Computed values

monoclinic Ge<sub>4</sub>SSe<sub>3</sub> (Pm, #6), at 6 gigapascals by rev-vdW-DF2 -> volume 20 Å³/atom
rhombohedral hafnium zirconium titanium nitride Hf<sub>2</sub>ZrTiN<sub>4</sub> (R3m, #160), uniaxially strained by +1% along [11-20] by DFT-PBEsol -> volume 11 Å³/atom
tetragonal rubidium gold indium iodide Rb<sub>2</sub>AuInI<sub>6</sub> (P4/mmm, #123) by PET-OMat-S (machine-learned potential) -> volume 42 Å³/atom
Mo2S3Se (Cm) by GFN1-xTB (tight binding) (remark: doubtful: it relaxed to a cell whose proportions differ from the given one's by over 8%) -> volume 18 Å³/atom
orthorhombic TaNbCN (Pmm2, #25), ε<sub>biax</sub> = +1.2% in the (010) plane by PET-OMat-S (machine-learned potential) -> volume 12 Å³/atom
Ge4SSe2Te (Pm), +2% biaxial strain in the (001) plane by rev-vdW-DF2 -> volume 25 Å³/atom
Cs2TeBr3I3 (R3m) by DFT-PBE -> volume 45 Å³/atom
monoclinic Ga<sub>2</sub>Al<sub>2</sub>N<sub>2</sub>AsP (P2, #3), ε<sub>biax</sub> = +1.5% in the (001) plane by MACE-MPA-0 (machine-learned potential) (remark: doubtful: it relaxed to a cell whose proportions differ from the given one's by over 8%) -> volume 16 Å³/atom